Relaxed structures from a DFT study of the reaction Si-H + HBr → Si-Br + H2 of one molecule with one Si-H bond in silicon-rich hydrogenated amorphous silicon nitride (SiN:H) with 13% H (modelled as Si52N56H16)

They can include metastable forms, forms that only their symmetry keeps from distorting, and reference structures, such as a clean host or a free molecule. Many lattices were held, and may come from another functional. Learned potentials proposed many of the starting structures, and made any amorphous part.

A cell of the film with the gas or its products, at a minimum along the reaction's path (1 Br, 17 H, 56 N and 52 Si atoms), relaxed in r2SCAN+rVV10:
126
Lattice="10.9977 -0.0205 -0.093 -0.0211 11.4647 -0.0557 -0.0921 -0.0551 11.6884" pbc="T T T"
N 9.824 7.139 -0.09
N 7.211 10.723 -0.033
Si 2.019 4.685 0.113
N 1.241 1.048 0.323
Si 5.164 3.696 0.316
N 2.973 8.364 0.26
Si 8.84 11.097 0.367
Si 5.835 11.34 0.815
N 8.843 1.324 0.913
Si 7.422 5.606 0.901
Si 7.77 2.718 0.984
Si 8.791 8.146 0.96
Si 4.551 8.516 0.951
H 4.428 2.666 1.091
N 8.644 4.247 1.072
Si 1.527 8.237 1.225
N 0.942 9.885 1.214
N 5.752 5.08 1.292
N 3.021 4.739 1.639
N 9.275 9.758 1.572
N 4.875 10.106 1.611
Si 1.082 1.494 1.984
N 7.984 6.922 1.986
N 0.753 3.247 2.092
Si 10.135 4.071 2.139
Si 4.435 5.713 2.201
N 4.311 7.458 2.333
Si 10.752 10.196 2.344
N 10.845 0.452 2.543
N 6.873 2.566 2.523
Si 9.397 1.288 2.563
N 1.588 7.685 2.85
Si 6.606 0.887 2.865
Si 2.181 3.877 2.932
N 10.261 5.629 2.862
Si 4.252 10.861 3.068
N 9.484 2.885 3.19
N 8.21 0.423 3.394
Si 8.665 6.196 3.418
Si 2.709 1.078 3.594
Si 3.153 8.037 3.573
Si 0.672 6.405 3.693
H -0.039 9.556 3.733
Si 7.9 3.239 3.781
N 7.536 4.909 3.904
N 4.582 5.373 3.878
N 3.051 2.749 4.038
N 1.772 5.13 3.974
N 3.526 9.622 4.022
N 5.505 0.269 4.079
H 6.682 8.232 4.502
Si 6.016 5.069 4.781
Si 3.157 5.616 4.831
N 8.954 7.118 4.877
N 2.289 0.285 5.135
Si 8.439 0.717 5.058
N 2.953 7.258 5.113
N 7.899 2.363 5.279
H 9.852 0.573 5.425
N 5.518 3.557 5.49
Si 3.81 3.161 5.61
Si 10.52 6.535 5.585
Si 7.41 7.535 5.593
Si 3.079 10.282 5.567
N 7.435 10.96 5.691
Si 5.839 0.016 5.79
H 9.522 9.563 5.777
H 10.206 5.129 5.969
H -0.038 10.655 6.042
N 6.444 6.183 6.057
H 0.681 2.114 6.183
N 3.235 4.685 6.203
Si 6.715 2.8 6.438
N 4.55 10.553 6.448
Si 1.827 1.243 6.522
Si 2.201 7.627 6.62
N 2.07 9.329 6.618
Si 8.428 9.996 6.636
N 6.073 1.328 6.919
N 3.266 2.124 6.91
N 0.548 7.143 6.986
N 7.616 8.52 6.983
Si 0.66 10.208 7.231
N 7.033 3.933 7.706
Si 3.907 5.277 7.662
Si 6.228 5.497 7.664
N 3.234 6.883 7.802
N 1.452 0.179 7.852
N 8.856 11.007 7.989
H 8.197 0.281 8.208
H 7.919 3.888 8.214
Si 4.597 10.444 8.223
N 10.697 9.308 8.318
Si 6.912 8.282 8.502
Si 5.639 1.075 8.569
Si 3.699 2.406 8.602
Si -0.015 7.627 8.575
H 9.674 6.971 8.693
N 5.24 8.855 8.668
N 3.495 4.085 8.871
N 6.814 6.608 8.937
Br 10.018 4.441 9.149
Si 3.988 7.704 9.116
Si 2.518 11.344 9.123
Si 9.405 10.032 9.287
H 6.828 1.221 9.45
H 10.692 3.151 9.585
N 7.961 9.03 9.655
N 2.745 1.532 9.767
H 0.298 2.258 10.02
N 0.982 7.466 10.002
N 4.493 6.309 10.13
Si 2.305 8.609 10.338
N 1.783 10.288 10.275
Si 3.736 4.789 10.429
H 6.781 2.871 10.479
Si 6.138 6.546 10.63
H 9.189 6.916 10.746
N 9.96 10.748 10.788
Si 1.582 2.236 10.868
Si 7.213 9.012 11.237
N 6.511 2.84 11.457
Si 0.409 6.707 11.507
N 5.75 8.126 11.465
Si 0.667 10.832 11.475
H 4.9 0.523 11.575

A cell of the film with the gas or its products, at a minimum along the reaction's path (1 Br, 17 H, 56 N and 52 Si atoms), relaxed in r2SCAN+rVV10:
126
Lattice="10.9977 -0.0205 -0.093 -0.0211 11.4647 -0.0557 -0.0921 -0.0551 11.6884" pbc="T T T"
N 9.866 7.169 -0.093
N 7.24 10.748 -0.036
Si 2.08 4.721 0.132
N 1.158 1.158 0.226
Si 5.191 3.727 0.329
N 3.011 8.415 0.262
Si 8.868 11.124 0.362
Si 5.87 11.369 0.818
N 8.865 1.344 0.924
Si 7.459 5.634 0.901
Si 7.802 2.744 0.984
Si 8.831 8.176 0.961
Si 4.589 8.548 0.954
H 4.458 2.699 1.109
N 8.679 4.274 1.066
Si 1.564 8.302 1.226
N 0.986 9.958 1.2
N 5.793 5.112 1.297
N 3.073 4.777 1.648
N 9.317 9.79 1.569
N 4.915 10.135 1.616
Si 1.1 1.551 1.926
N 8.025 6.95 1.988
N 0.784 3.296 2.086
Si 10.166 4.103 2.138
Si 4.482 5.745 2.21
N 4.348 7.487 2.335
Si 10.794 10.247 2.335
N 10.886 0.503 2.527
N 6.909 2.593 2.529
Si 9.428 1.318 2.568
N 1.618 7.73 2.848
Si 6.641 0.914 2.868
Si 2.218 3.91 2.927
N 10.296 5.659 2.861
Si 4.286 10.893 3.067
N 9.519 2.917 3.192
N 8.246 0.447 3.402
Si 8.702 6.221 3.422
Si 2.73 1.104 3.562
Si 3.189 8.068 3.569
Si 0.709 6.437 3.688
H 0.01 9.613 3.725
Si 7.936 3.263 3.787
N 7.572 4.932 3.909
N 4.628 5.395 3.883
N 3.078 2.773 4.025
N 1.813 5.166 3.968
N 3.555 9.653 4.012
N 5.533 0.305 4.081
H 6.723 8.234 4.498
Si 6.054 5.085 4.791
Si 3.2 5.642 4.828
N 8.996 7.131 4.887
N 2.294 0.308 5.106
Si 8.467 0.736 5.066
N 3.001 7.284 5.106
N 7.931 2.384 5.287
H 9.877 0.582 5.441
N 5.551 3.578 5.514
Si 3.833 3.181 5.604
Si 10.565 6.545 5.586
Si 7.449 7.546 5.596
Si 3.09 10.312 5.551
H 9.52 9.566 5.738
N 7.452 10.985 5.695
Si 5.859 0.047 5.796
H 10.246 5.139 5.98
H -0.035 10.62 6.029
N 6.485 6.197 6.065
H 0.672 2.123 6.15
N 3.273 4.711 6.2
N 4.557 10.588 6.437
Si 1.817 1.259 6.496
Si 6.757 2.819 6.456
Si 2.248 7.644 6.613
N 2.094 9.343 6.602
Si 8.448 10.007 6.621
N 6.107 1.351 6.941
N 3.255 2.147 6.89
N 0.605 7.137 6.984
N 7.639 8.536 6.982
Si 0.67 10.193 7.222
N 7.113 3.961 7.718
Si 3.954 5.297 7.659
Si 6.277 5.517 7.672
N 1.449 0.181 7.822
N 3.281 6.905 7.798
N 8.903 11 7.973
H 8.281 0.309 8.183
H 8.001 3.91 8.217
Si 4.588 10.463 8.211
N 10.708 9.266 8.312
Si 6.932 8.306 8.5
Si 5.596 1.083 8.567
Si 3.685 2.428 8.58
Si 0.043 7.587 8.583
H 9.807 6.78 8.725
N 5.263 8.884 8.662
N 3.552 4.107 8.868
N 6.848 6.633 8.941
Si 4.02 7.729 9.117
Si 2.508 11.376 9.104
Si 9.431 10.025 9.278
Br 0.034 3.292 9.39
H 6.7 1.177 9.535
N 2.709 1.571 9.742
N 7.985 9.043 9.654
H 8.337 1.655 9.845
H 9.005 1.989 9.851
N 1.039 7.478 10.01
N 4.528 6.338 10.131
Si 2.341 8.646 10.339
N 1.793 10.32 10.264
Si 3.775 4.816 10.426
H 6.794 2.895 10.486
Si 6.172 6.573 10.634
H 9.238 6.962 10.736
Si 1.607 2.375 10.836
N 9.974 10.754 10.775
Si 7.246 9.037 11.239
Si 0.671 10.887 11.442
N 6.535 2.871 11.465
Si 0.46 6.745 11.527
N 5.784 8.151 11.469
H 4.93 0.555 11.585

A cell of the film after the reaction, with the volatile product taken out (1 Br, 15 H, 56 N and 52 Si atoms), relaxed in r2SCAN+rVV10:
124
Lattice="10.9977 -0.0205 -0.093 -0.0211 11.4647 -0.0557 -0.0921 -0.0551 11.6884" pbc="T T T"
N 9.851 7.167 -0.057
N 7.225 10.743 0.003
Si 2.049 4.707 0.157
N 1.178 1.121 0.298
N 2.997 8.406 0.301
Si 5.185 3.718 0.353
Si 8.855 11.118 0.4
Si 7.446 5.629 0.939
Si 5.856 11.362 0.858
N 8.855 1.339 0.956
Si 7.793 2.74 1.021
Si 8.815 8.171 1
Si 4.576 8.541 0.993
H 4.45 2.691 1.133
N 8.666 4.271 1.107
N 0.967 9.935 1.244
N 5.777 5.103 1.328
Si 1.552 8.284 1.267
N 9.298 9.783 1.611
N 3.05 4.763 1.677
N 4.901 10.128 1.657
Si 1.092 1.532 1.983
N 8.011 6.944 2.026
N 0.772 3.282 2.122
Si 10.155 4.095 2.174
Si 4.462 5.734 2.24
N 4.334 7.478 2.372
Si 10.775 10.233 2.378
N 10.87 0.488 2.575
Si 9.415 1.31 2.603
N 6.897 2.589 2.564
Si 6.626 0.911 2.907
N 10.285 5.652 2.899
N 1.609 7.719 2.89
Si 2.204 3.899 2.965
Si 4.274 10.885 3.11
N 9.506 2.909 3.227
N 8.231 0.443 3.438
Si 8.691 6.216 3.459
Si 2.72 1.096 3.612
Si 3.179 8.06 3.611
Si 0.697 6.428 3.728
Si 7.923 3.26 3.821
H -0.01 9.594 3.766
N 7.56 4.929 3.946
N 4.611 5.387 3.915
N 1.799 5.154 4.006
N 5.521 0.301 4.122
N 3.068 2.766 4.069
N 3.552 9.643 4.062
H 6.716 8.243 4.535
Si 6.04 5.086 4.824
Si 3.186 5.633 4.864
N 8.984 7.128 4.924
Si 8.456 0.735 5.103
N 2.987 7.274 5.146
N 2.291 0.301 5.154
N 7.921 2.383 5.322
H 9.867 0.581 5.476
N 5.54 3.581 5.548
Si 3.825 3.175 5.647
Si 10.552 6.54 5.625
Si 7.437 7.55 5.633
Si 3.089 10.306 5.601
N 7.441 10.993 5.742
Si 5.847 0.052 5.838
H 9.507 9.574 5.784
H 10.23 5.137 6.022
N 6.468 6.202 6.098
H -0.039 10.61 6.066
H 0.673 2.122 6.2
N 3.26 4.705 6.238
Si 1.815 1.253 6.543
Si 6.747 2.823 6.487
N 4.554 10.59 6.49
N 2.091 9.336 6.649
Si 2.238 7.638 6.653
Si 8.435 10.013 6.668
N 3.255 2.141 6.939
N 6.082 1.362 6.973
N 0.593 7.134 7.022
N 7.628 8.538 7.022
Si 0.663 10.186 7.262
N 7.106 3.966 7.748
Si 3.939 5.293 7.697
Si 6.263 5.517 7.706
N 3.272 6.902 7.837
N 1.443 0.172 7.862
N 8.891 11.003 8.022
H 8.278 0.318 8.239
H 7.999 3.923 8.239
Si 4.595 10.474 8.267
N 10.696 9.264 8.351
Si 6.922 8.305 8.54
Si 5.625 1.101 8.618
Si 3.672 2.429 8.632
Si 0.03 7.587 8.621
N 5.253 8.886 8.708
H 9.796 6.777 8.762
N 3.518 4.111 8.906
N 6.831 6.631 8.977
Si 2.495 11.379 9.149
Si 4.01 7.728 9.155
Si 9.422 10.024 9.322
H 6.809 1.243 9.505
Br 10.677 2.907 9.535
N 7.976 9.037 9.695
N 2.669 1.582 9.778
N 1.026 7.474 10.048
N 4.514 6.334 10.17
N 1.783 10.313 10.305
Si 2.329 8.64 10.378
H 6.79 2.857 10.515
Si 3.757 4.813 10.464
Si 6.158 6.568 10.672
H 9.224 6.967 10.771
N 9.965 10.749 10.819
Si 1.529 2.342 10.873
Si 7.232 9.032 11.278
N 6.533 2.865 11.496
N 5.77 8.146 11.508
Si 0.664 10.871 11.493
H 4.916 0.547 11.62
Si 0.443 6.737 11.562

A cell of the film with the gas or its products, at a minimum along the reaction's path (1 Br, 17 H, 56 N and 52 Si atoms), relaxed in r2SCAN+rVV10:
126
Lattice="10.9977 -0.0205 -0.093 -0.0211 11.4647 -0.0557 -0.0921 -0.0551 11.6884" pbc="T T T"
N 9.843 7.215 -0.096
N 7.225 10.777 -0.055
Si 2.035 4.724 0.099
N 2.991 8.426 0.249
N 1.216 1.13 0.275
Si 5.176 3.749 0.305
Si 8.853 11.154 0.353
Si 5.852 11.395 0.8
N 8.854 1.379 0.903
Si 7.441 5.661 0.901
Si 4.568 8.571 0.941
Si 7.783 2.772 0.977
Si 8.808 8.21 0.964
H 4.441 2.723 1.086
N 8.65 4.304 1.086
Si 1.546 8.303 1.217
N 0.959 9.951 1.197
N 5.766 5.137 1.279
N 3.036 4.795 1.626
N 9.288 9.825 1.567
N 4.893 10.161 1.596
Si 1.096 1.559 1.942
N 8.004 6.979 1.984
N 0.764 3.309 2.078
Si 10.149 4.124 2.136
Si 4.447 5.767 2.187
N 4.326 7.512 2.321
Si 10.771 10.262 2.33
N 10.868 0.516 2.526
N 6.887 2.615 2.515
Si 9.415 1.341 2.553
N 1.602 7.746 2.842
Si 6.624 0.934 2.851
Si 2.194 3.933 2.916
N 10.278 5.684 2.853
Si 4.265 10.916 3.051
N 9.501 2.936 3.186
N 8.228 0.471 3.381
Si 8.683 6.245 3.413
Si 2.716 1.132 3.569
Si 3.17 8.092 3.56
Si 0.689 6.461 3.682
H -0.018 9.621 3.719
Si 7.914 3.287 3.77
N 7.551 4.958 3.895
N 4.598 5.429 3.863
N 3.055 2.802 4.022
N 1.789 5.188 3.96
N 3.538 9.677 4.004
N 5.522 0.313 4.062
H 6.7 8.274 4.497
Si 6.028 5.115 4.764
Si 3.176 5.67 4.816
N 8.973 7.16 4.875
Si 8.451 0.759 5.046
N 2.301 0.338 5.115
N 2.976 7.312 5.101
N 7.908 2.405 5.265
H 9.862 0.618 5.42
N 5.522 3.601 5.46
Si 3.088 10.335 5.549
Si 3.815 3.211 5.592
Si 10.54 6.58 5.579
Si 7.428 7.576 5.586
N 7.448 10.998 5.677
Si 5.85 0.05 5.772
H 9.537 9.605 5.767
H 10.224 5.176 5.976
N 6.458 6.225 6.046
H -0.033 10.71 6.036
H 0.688 2.158 6.172
N 3.25 4.739 6.188
Si 6.709 2.834 6.406
N 4.561 10.589 6.434
Si 1.837 1.292 6.507
Si 2.222 7.679 6.605
N 2.077 9.379 6.595
Si 8.441 10.038 6.625
N 6.074 1.365 6.894
N 3.274 2.178 6.893
N 0.575 7.183 6.977
N 7.638 8.557 6.978
Si 0.674 10.257 7.219
Si 3.917 5.327 7.65
Si 6.236 5.533 7.646
N 7.024 3.962 7.676
N 1.472 0.224 7.836
N 3.25 6.936 7.792
N 8.863 11.043 7.981
H 8.212 0.325 8.2
H 7.888 3.847 8.202
Si 4.615 10.483 8.212
N 10.711 9.349 8.305
Si 5.647 1.12 8.547
Si 6.939 8.315 8.497
Si 3.706 2.454 8.589
Si 0.018 7.672 8.564
H 9.728 6.978 8.68
N 5.267 8.889 8.657
N 3.512 4.136 8.857
N 6.864 6.625 8.934
Si 4.004 7.754 9.108
Si 2.533 11.406 9.115
Si 9.422 10.075 9.278
H 6.843 1.277 9.419
H 8.703 5.359 9.418
Br 9.708 4.317 9.537
N 7.989 9.055 9.652
N 2.758 1.59 9.757
H 0.329 2.493 9.931
N 1 7.519 9.998
N 4.518 6.359 10.111
Si 2.322 8.669 10.329
N 1.794 10.344 10.261
Si 3.748 4.842 10.417
H 6.772 2.858 10.467
Si 6.154 6.59 10.635
H 9.27 7.164 10.689
Si 1.531 2.326 10.797
N 9.969 10.795 10.774
Si 7.231 9.062 11.233
N 6.527 2.898 11.45
Si 0.436 6.761 11.512
N 5.769 8.173 11.459
Si 0.676 10.9 11.454
H 4.916 0.582 11.563

A cell of the film with the gas or its products, at a minimum along the reaction's path (1 Br, 17 H, 56 N and 52 Si atoms), relaxed in r2SCAN+rVV10:
126
Lattice="10.9977 -0.0205 -0.093 -0.0211 11.4647 -0.0557 -0.0921 -0.0551 11.6884" pbc="T T T"
N 9.839 7.198 -0.097
N 7.219 10.783 -0.027
Si 2.026 4.718 0.113
N 1.249 1.103 0.34
Si 5.169 3.751 0.318
N 2.987 8.439 0.255
Si 8.849 11.154 0.373
Si 5.846 11.401 0.825
N 8.852 1.377 0.929
Si 7.43 5.661 0.896
Si 7.781 2.773 0.993
Si 8.804 8.204 0.957
Si 4.564 8.579 0.952
H 4.431 2.727 1.098
N 8.657 4.302 1.072
Si 1.545 8.304 1.218
N 0.947 9.942 1.218
N 5.762 5.134 1.294
N 3.026 4.798 1.646
N 9.282 9.814 1.58
N 4.889 10.166 1.62
Si 1.092 1.545 1.993
N 7.995 6.978 1.982
N 0.759 3.3 2.108
Si 10.146 4.123 2.144
Si 4.443 5.768 2.2
N 4.328 7.515 2.33
Si 10.76 10.25 2.351
N 6.883 2.627 2.534
N 10.855 0.505 2.565
Si 9.408 1.342 2.579
N 1.614 7.745 2.838
Si 6.615 0.948 2.877
Si 2.189 3.932 2.938
N 10.271 5.69 2.86
Si 4.263 10.922 3.075
N 9.492 2.945 3.201
N 8.217 0.484 3.413
Si 8.672 6.254 3.412
Si 2.717 1.135 3.599
Si 3.176 8.096 3.571
Si 0.695 6.471 3.659
H -0.029 9.598 3.734
Si 7.908 3.299 3.791
N 7.547 4.971 3.913
N 4.592 5.431 3.879
N 3.06 2.807 4.047
N 1.775 5.19 3.98
N 3.545 9.677 4.027
N 5.511 0.335 4.09
H 6.682 8.302 4.504
Si 6.022 5.13 4.787
Si 3.167 5.672 4.831
N 8.955 7.192 4.872
N 2.298 0.332 5.133
Si 8.444 0.783 5.077
N 2.967 7.315 5.109
N 7.907 2.431 5.295
H 9.855 0.633 5.452
N 5.524 3.626 5.511
Si 10.545 6.687 5.527
Si 3.811 3.218 5.621
Si 7.407 7.607 5.596
Si 3.088 10.337 5.571
N 7.432 11.038 5.716
Si 5.836 0.09 5.806
H 10.251 5.224 5.817
H 9.502 9.625 5.764
H -0.04 10.66 6.025
H 0.673 2.142 6.116
N 6.451 6.25 6.059
N 3.241 4.747 6.207
Si 1.812 1.293 6.509
Si 6.725 2.869 6.456
N 4.55 10.621 6.459
Si 2.22 7.681 6.617
N 2.079 9.379 6.62
Si 8.426 10.063 6.644
N 6.062 1.405 6.936
N 3.242 2.186 6.914
H 10.387 4.642 6.992
N 0.555 7.189 6.97
N 7.616 8.585 6.988
Si 0.655 10.242 7.227
N 7.074 4.011 7.715
Si 3.919 5.335 7.666
Si 6.243 5.563 7.67
N 1.426 0.225 7.835
N 3.244 6.941 7.803
N 8.879 11.059 7.996
H 8.252 0.363 8.213
H 7.976 3.973 8.194
Si 4.582 10.515 8.236
Br 10.582 3.931 8.278
N 10.687 9.326 8.313
Si 6.91 8.35 8.508
Si 5.61 1.146 8.583
Si 3.654 2.469 8.612
Si -0.003 7.648 8.582
H 9.739 6.889 8.722
N 5.239 8.924 8.674
N 3.507 4.152 8.874
N 6.818 6.675 8.941
Si 3.993 7.767 9.119
Si 2.504 -0.039 9.178
Si 9.415 10.079 9.294
H 6.802 1.287 9.463
N 7.967 9.087 9.659
N 2.664 1.62 9.757
N 1.004 7.514 9.999
N 4.498 6.373 10.134
H 0.166 2.462 10.186
Si 2.312 8.678 10.334
N 1.77 10.35 10.271
Si 3.739 4.851 10.433
H 6.763 2.858 10.485
Si 6.143 6.608 10.632
H 9.213 7.005 10.728
N 9.965 10.799 10.794
Si 1.479 2.327 10.866
Si 7.223 9.073 11.241
N 6.521 2.897 11.469
Si 0.432 6.759 11.511
N 5.762 8.185 11.47
Si 0.671 10.899 11.484
H 4.909 0.586 11.587

A cell of the film with the gas or its products, at a minimum along the reaction's path (1 Br, 17 H, 56 N and 52 Si atoms), relaxed in r2SCAN+rVV10:
126
Lattice="10.9977 -0.0205 -0.093 -0.0211 11.4647 -0.0557 -0.0921 -0.0551 11.6884" pbc="T T T"
N 9.922 7.257 0.005
N 7.235 10.768 -0.023
Si 2.03 4.722 0.134
N 1.17 1.142 0.295
Si 5.177 3.734 0.326
N 3.04 8.493 0.312
Si 8.861 11.142 0.385
Si 5.877 11.388 0.85
N 8.861 1.364 0.948
Si 7.437 5.654 0.919
Si 7.793 2.765 1.011
Si 8.832 8.221 1.013
Si 4.614 8.573 0.996
H 4.447 2.709 1.111
N 8.668 4.297 1.085
N 0.968 9.971 1.238
N 5.772 5.122 1.297
Si 1.583 8.334 1.251
N 9.297 9.834 1.618
N 3.045 4.777 1.65
N 4.947 10.152 1.669
Si 1.095 1.556 1.969
N 7.998 6.972 2.001
N 0.767 3.304 2.111
Si 10.158 4.124 2.16
Si 4.453 5.749 2.207
N 4.361 7.496 2.358
Si 10.783 10.269 2.376
N 10.876 0.522 2.583
Si 9.421 1.341 2.6
N 6.901 2.618 2.555
Si 6.638 0.94 2.901
Si 2.199 3.924 2.944
N 10.286 5.688 2.869
N 1.641 7.762 2.868
Si 4.29 10.914 3.104
N 9.504 2.944 3.218
N 8.239 0.481 3.447
Si 8.687 6.246 3.428
Si 2.715 1.116 3.598
Si 3.209 8.086 3.592
Si 0.709 6.478 3.671
Si 7.923 3.294 3.812
H 0 9.614 3.756
N 7.552 4.961 3.93
N 4.592 5.387 3.875
N 1.792 5.191 3.973
N 5.531 0.333 4.114
N 3.048 2.788 4.059
N 3.569 9.669 4.051
H 6.72 8.295 4.496
Si 6.016 5.112 4.789
Si 3.18 5.649 4.834
N 8.977 7.161 4.884
N 2.273 0.313 5.139
Si 8.46 0.781 5.109
N 3.024 7.294 5.122
N 7.919 2.428 5.321
H 9.869 0.62 5.495
N 5.517 3.607 5.52
Si 10.571 6.591 5.548
Si 3.8 3.194 5.634
Si 7.416 7.58 5.595
Si 3.09 10.329 5.586
H 9.466 9.566 5.716
Si 5.843 0.087 5.83
H 10.344 5.145 5.834
N 7.446 11.05 5.766
N 6.401 6.251 6.048
H 10.926 10.504 5.974
H 0.646 2.126 6.198
N 3.234 4.728 6.216
Si 1.789 1.253 6.533
Si 6.719 2.86 6.466
N 4.551 10.622 6.475
Si 2.267 7.656 6.614
N 2.106 9.348 6.637
Si 8.434 10.021 6.639
N 3.225 2.156 6.927
H 8.697 5.798 6.866
N 6.053 1.405 6.953
N 0.621 7.137 6.97
N 7.6 8.564 6.992
Si 0.65 10.139 7.261
H 8.672 6.302 7.411
N 7.057 4.004 7.726
Si 3.91 5.316 7.676
Si 6.217 5.557 7.664
N 1.397 0.159 7.849
N 3.261 6.933 7.832
N 8.97 10.955 8.005
H 8.41 0.308 8.231
H 7.948 3.98 8.219
Si 4.583 10.516 8.252
N 10.686 9.131 8.356
Si 6.9 8.337 8.515
Si 5.617 1.142 8.601
Si 3.652 2.456 8.62
Si 0.211 7.492 8.633
N 5.245 8.93 8.69
N 3.493 4.14 8.886
N 6.782 6.666 8.939
Br 10.207 5.458 9.129
Si 4.015 7.761 9.146
Si 2.499 -0.047 9.185
Si 9.441 9.963 9.324
H 6.815 1.281 9.471
N 7.973 9.028 9.681
N 2.651 1.612 9.751
H 0.205 2.595 10.012
N 1.131 7.523 10.082
N 4.5 6.362 10.166
N 1.782 10.357 10.294
Si 3.739 4.839 10.448
Si 2.388 8.718 10.394
H 6.777 2.839 10.502
Si 6.15 6.594 10.645
Si 1.444 2.357 10.817
N 9.967 10.753 10.801
H 9.224 6.846 10.948
Si 7.248 9.049 11.269
N 6.534 2.882 11.485
N 5.786 8.167 11.493
Si 0.664 10.903 11.488
H 4.919 0.562 11.621
Si 0.492 6.759 11.569

A cell of the film after the reaction, with the volatile product taken out (1 Br, 15 H, 56 N and 52 Si atoms), relaxed in r2SCAN+rVV10:
124
Lattice="10.9977 -0.0205 -0.093 -0.0211 11.4647 -0.0557 -0.0921 -0.0551 11.6884" pbc="T T T"
N 9.908 7.237 0.006
N 7.237 10.763 -0.018
Si 2.032 4.707 0.137
N 1.176 1.137 0.294
Si 5.18 3.735 0.332
N 3.025 8.472 0.296
Si 8.862 11.14 0.387
Si 5.875 11.388 0.845
N 8.865 1.364 0.946
Si 7.445 5.655 0.931
Si 7.798 2.765 1.013
Si 8.83 8.212 1.02
Si 4.6 8.573 0.985
H 4.45 2.709 1.118
N 8.674 4.296 1.09
N 0.968 9.961 1.233
N 5.779 5.121 1.304
Si 1.579 8.323 1.251
N 9.3 9.828 1.617
N 3.05 4.78 1.654
N 4.931 10.155 1.654
Si 1.101 1.554 1.968
N 8.008 6.969 2.023
N 0.775 3.304 2.114
Si 10.163 4.121 2.165
Si 4.463 5.753 2.214
N 4.355 7.499 2.353
Si 10.786 10.264 2.373
N 10.882 0.517 2.578
Si 9.427 1.336 2.596
N 6.906 2.614 2.556
Si 6.642 0.936 2.897
Si 2.208 3.924 2.948
N 10.293 5.68 2.884
N 1.636 7.756 2.871
Si 4.291 10.916 3.097
N 9.512 2.937 3.219
N 8.244 0.474 3.439
Si 8.698 6.236 3.45
Si 2.725 1.122 3.596
Si 3.207 8.089 3.589
Si 0.714 6.468 3.689
Si 7.931 3.283 3.815
H 0.002 9.613 3.755
N 7.563 4.951 3.932
N 4.616 5.399 3.887
N 1.809 5.191 3.979
N 3.567 9.674 4.044
N 5.535 0.328 4.111
N 3.063 2.791 4.058
H 6.74 8.248 4.519
Si 6.039 5.103 4.802
Si 3.196 5.655 4.839
N 8.997 7.13 4.928
N 2.287 0.322 5.138
Si 8.465 0.766 5.103
N 3.036 7.301 5.12
N 7.926 2.414 5.32
H 9.875 0.609 5.484
N 5.531 3.6 5.525
Si 3.814 3.196 5.634
Si 10.59 6.567 5.581
Si 7.446 7.555 5.627
Si 3.101 10.337 5.582
H 9.486 9.565 5.746
N 7.451 11.027 5.749
Si 5.854 0.078 5.826
H 10.343 5.137 5.914
H -0.05 10.555 6.046
N 6.461 6.214 6.081
H 0.662 2.14 6.188
N 3.25 4.73 6.217
Si 1.803 1.266 6.529
Si 6.732 2.848 6.471
N 4.561 10.618 6.474
Si 2.29 7.672 6.615
N 2.119 9.364 6.637
Si 8.436 10.017 6.649
N 3.24 2.161 6.928
N 6.071 1.389 6.956
N 0.652 7.164 6.964
N 7.615 8.554 7.011
Si 0.663 10.168 7.245
N 7.063 3.98 7.745
Si 3.923 5.313 7.68
Si 6.232 5.539 7.687
N 1.406 0.178 7.846
N 3.289 6.935 7.823
N 8.936 10.976 8.011
H 8.338 0.302 8.238
H 7.946 3.922 8.247
N 10.694 9.192 8.338
Si 4.584 10.516 8.252
Si 6.901 8.333 8.527
Si 5.619 1.139 8.601
Si 3.658 2.458 8.623
Si 0.166 7.548 8.594
N 5.246 8.936 8.703
Br 9.747 5.813 8.808
N 3.489 4.141 8.89
N 6.745 6.669 8.953
Si 4.019 7.759 9.148
Si 2.481 11.415 9.129
Si 9.434 9.987 9.32
H 6.813 1.276 9.479
N 7.979 9.028 9.687
N 2.66 1.608 9.756
H 0.22 2.614 10.009
N 1.082 7.499 10.053
N 4.485 6.364 10.187
N 1.777 10.345 10.286
Si 2.361 8.693 10.376
H 6.766 2.813 10.504
Si 3.735 4.837 10.454
Si 6.137 6.594 10.66
Si 1.452 2.354 10.819
N 9.968 10.757 10.802
H 9.226 6.885 10.911
Si 7.249 9.045 11.274
N 6.537 2.887 11.489
N 5.782 8.169 11.496
Si 0.666 10.898 11.485
H 4.928 0.57 11.613
Si 0.479 6.758 11.568
